Computed values

Within PBEsol+DMFT, FeSn4 (space group I4/mmm) is found to have a long-time d-shell moment in the paramagnet (maximum over sites) of 0.572 μB, a maximum short-time (τ = 0) d-shell moment of 1.760 μB and a mass enhancement m*/m of 1.458. Hf2ZrTa3Mn6 (space group Cmmm) was studied in PBEsol+DMFT, where its long-time d-shell moment in the paramagnet (maximum over sites) equals 0.314 μB, its maximum short-time (τ = 0) d-shell moment equals 1.862 μB and its mass enhancement m*/m equals 1.353.